First-principles data

| crystal | system | method | remark | result |
|---|---|---|---|---|
| HfO$_{2}$ (amorphous, 6.7 surface F per nm²) | tricarbonyl(2,3-dimethylbutadiene)ruthenium adsorbed, surface cell area 1.19 nm² | transition-state theory on HSE06-D3(BJ)//r²SCAN+rVV10 | not checked against measurements; one patch of a glass that a learned potential made; the slab has a lower form | k$_{B}$ T² d ln k$_{des}$/dT for molecular desorption at 250 °C 1.14 eV; 150 °C rate constant for desorption as the intact molecule, as log10(k/s⁻¹) 5.3; 250 °C rate constant for desorption as the intact molecule, as log10(k/s⁻¹) 7.9; 350 °C rate constant for desorption as the intact molecule, as log10(k/s⁻¹) 9.7; 450 °C rate constant for desorption as the intact molecule, as log10(k/s⁻¹) 10.9 |
| AlN(0001), with NH2 on three in four of the top Al atoms and NH3 on the rest, carrying the product of Mo(MeCp)(CO)2(NO) → Mo(MeCp)(CO)(NO)* + CO | H2 adsorbed, surface cell area 1.00 nm² | transition-state theory on optB88-vdW//r²SCAN+rVV10 | not checked against measurements; the polar slab has an unscreened field | k$_{B}$ T² d ln k$_{des}$/dT for molecular desorption at 250 °C 0.06 eV; 150 °C rate constant for desorption as the intact molecule, as log10(k/s⁻¹) 11.8; 250 °C rate constant for desorption as the intact molecule, as log10(k/s⁻¹) 11.9; 350 °C rate constant for desorption as the intact molecule, as log10(k/s⁻¹) 12.0; 450 °C rate constant for desorption as the intact molecule, as log10(k/s⁻¹) 12.0 |
| amorphous Al2O3 with 7.2 OH per nm² | bis(acetylacetonato)dioxomolybdenum adsorbed on a full inhibitor layer of aniline (bound by aniline + OH* → C6H6N* + H2O; 4.5 per nm²), less one molecule per cell,, 1.11 nm² cell | transition-state theory on r²SCAN+rVV10 | not checked against measurements; crowded by its periodic images; one patch of a glass that a learned potential made; the slab has a lower form; with estimated vibrations | k$_{B}$ T² d ln k$_{des}$/dT for molecular desorption at 250 °C 0.75 eV; log10 of the prefactor of molecular desorption in s⁻¹ at 250 °C 18.6; 150 °C rate constant for desorption as the intact molecule, as log10(k/s⁻¹) 9.7; 250 °C rate constant for desorption as the intact molecule, as log10(k/s⁻¹) 11.4; 350 °C rate constant for desorption as the intact molecule, as log10(k/s⁻¹) 12.5 |
| clean TiN(100) | Mo(CO)6 adsorbed on a full inhibitor layer of 3-hexyne (bound by hexyne → C6H9* + ½ H2; 2.8 per nm²), less one molecule per cell,, surface cell area 1.78 nm² | transition-state theory on optB88-vdW//r²SCAN+rVV10 | not checked against measurements; with estimated vibrations | k$_{B}$ T² d ln k$_{des}$/dT for molecular desorption at 250 °C 0.84 eV; 150 °C rate constant for desorption as the intact molecule, as log10(k/s⁻¹) 8.8; 250 °C rate constant for desorption as the intact molecule, as log10(k/s⁻¹) 10.8; 350 °C rate constant for desorption as the intact molecule, as log10(k/s⁻¹) 12.1 |
| bare (0001) face of ruthenium | bis(ethylcyclopentadienyl)ruthenium adsorbed on a full inhibitor layer of pinacolborane (bound by HBpin → BC6H12O2* + ½ H2; 2.5 per nm²), surface cell area 1.57 nm² | transition-state theory on r²SCAN+rVV10 | not checked against measurements; with estimated vibrations | k$_{B}$ T² d ln k$_{des}$/dT for molecular desorption at 250 °C 0.54 eV; log10 of the prefactor of molecular desorption in s⁻¹ at 250 °C 18.2; 150 °C rate constant for desorption as the intact molecule, as log10(k/s⁻¹) 11.8; 250 °C rate constant for desorption as the intact molecule, as log10(k/s⁻¹) 13.0 |
| a-Si$_{3}$N$_{4}$ with 4.3 NH$_{2}$/nm² and 4.3 NH/nm² | bis(ethylcyclopentadienyl)ruthenium adsorbed on a full inhibitor layer of phenol (bound by phenol → C6H5O* + H*; 1.7 per nm²), less one molecule per cell,, surface cell area 1.16 nm² | transition-state theory on optB88-vdW//r²SCAN+rVV10 | not checked against measurements; one patch of a glass that a learned potential made; the slab has a lower form; with estimated vibrations | k$_{B}$ T² d ln k$_{des}$/dT for molecular desorption at 250 °C 1.39 eV; 150 °C rate constant for desorption as the intact molecule, as log10(k/s⁻¹) 1.7; 250 °C rate constant for desorption as the intact molecule, as log10(k/s⁻¹) 4.9; 350 °C rate constant for desorption as the intact molecule, as log10(k/s⁻¹) 7.0 |
| bare (110) face of molybdenum | Mo(CO)6 adsorbed on a full inhibitor layer of acetic acid (bound by AcOH → C2H3O* + O* + ½ H2; 3.9 per nm²), less one molecule per cell,, surface cell area 1.54 nm² | transition-state theory on r²SCAN+rVV10 | not checked against measurements; with estimated vibrations | k$_{B}$ T² d ln k$_{des}$/dT for molecular desorption at 250 °C 0.69 eV; log10 of the prefactor of molecular desorption in s⁻¹ at 250 °C 16.4; 150 °C rate constant for desorption as the intact molecule, as log10(k/s⁻¹) 8.2; 250 °C rate constant for desorption as the intact molecule, as log10(k/s⁻¹) 9.8; 350 °C rate constant for desorption as the intact molecule, as log10(k/s⁻¹) 10.9 |
| Si(100) (2×1) reconstructed surface with every dimer atom capped by one H | bis(acetylacetonato)dioxomolybdenum adsorbed, surface cell area 2.36 nm² | transition-state theory on rev-vdW-DF2//r²SCAN+rVV10 | not checked against measurements | k$_{B}$ T² d ln k$_{des}$/dT for molecular desorption at 250 °C 0.65 eV; 150 °C rate constant for desorption as the intact molecule, as log10(k/s⁻¹) 10.0; 250 °C rate constant for desorption as the intact molecule, as log10(k/s⁻¹) 11.5; 350 °C rate constant for desorption as the intact molecule, as log10(k/s⁻¹) 12.5 |
| bare W(110) | WF6 adsorbed on a full inhibitor layer of acetylacetone (enol) (bound by Hacac → C5H7O2* + ½ H2; 2.7 per nm²), less one molecule per cell,, 1.48 nm² cell | transition-state theory on rev-vdW-DF2//r²SCAN+rVV10 | not checked against measurements; with estimated vibrations | k$_{B}$ T² d ln k$_{des}$/dT for molecular desorption at 400 °C 1.95 eV; 250 °C rate constant for desorption as the intact molecule, as log10(k/s⁻¹) -1.1; 400 °C rate constant for desorption as the intact molecule, as log10(k/s⁻¹) 3.1; 550 °C rate constant for desorption as the intact molecule, as log10(k/s⁻¹) 5.7 |
| amorphous SiO$_{2}$ film surface with an areal OH density of 4.1/nm² | (cyclopentadienyl)tris(dimethylamido)hafnium adsorbed on a full inhibitor layer of octylphosphonic acid (bound by OctPO3H2 + OH* → PC8H18O3* + H2O; 4.1 per nm²), less one molecule per cell,, surface cell area 1.45 nm² | transition-state theory on r²SCAN+rVV10 | not checked against measurements; one patch of a glass that a learned potential made; the reference layer relaxed to a lower form; the slab has a lower form; with estimated vibrations | k$_{B}$ T² d ln k$_{des}$/dT for molecular desorption at 250 °C 0.75 eV; log10 of the prefactor of molecular desorption in s⁻¹ at 250 °C 19.1; 150 °C rate constant for desorption as the intact molecule, as log10(k/s⁻¹) 10.1; 250 °C rate constant for desorption as the intact molecule, as log10(k/s⁻¹) 11.9; 350 °C rate constant for desorption as the intact molecule, as log10(k/s⁻¹) 13.0 |
| clean RuO$_{2}$(110) | HfCl4 adsorbed on a full inhibitor layer of aniline (bound by aniline → C6H6N* + H*; 1.7 per nm²), surface cell area 1.18 nm² | transition-state theory on r²SCAN+rVV10 | not checked against measurements; r2SCAN+rVV10's magnetism here may be an artefact; with estimated vibrations | k$_{B}$ T² d ln k$_{des}$/dT for molecular desorption at 250 °C 2.98 eV; log10 of the prefactor of molecular desorption in s⁻¹ at 250 °C 18.3; 150 °C rate constant for desorption as the intact molecule, as log10(k/s⁻¹) -17.2; 250 °C rate constant for desorption as the intact molecule, as log10(k/s⁻¹) -10.4; 350 °C rate constant for desorption as the intact molecule, as log10(k/s⁻¹) -5.8 |
| bare (100) face of copper | bis(ethylcyclopentadienyl)ruthenium adsorbed on a full inhibitor layer of aniline (bound by aniline → C6H6N* + ½ H2; 3.9 per nm²), less one molecule per cell,, surface cell area 1.01 nm² | transition-state theory on optB88-vdW//r²SCAN+rVV10 | not checked against measurements; crowded by its periodic images; with estimated vibrations | k$_{B}$ T² d ln k$_{des}$/dT for molecular desorption at 250 °C 1.05 eV; 150 °C rate constant for desorption as the intact molecule, as log10(k/s⁻¹) 5.7; 250 °C rate constant for desorption as the intact molecule, as log10(k/s⁻¹) 8.1; 350 °C rate constant for desorption as the intact molecule, as log10(k/s⁻¹) 9.7 |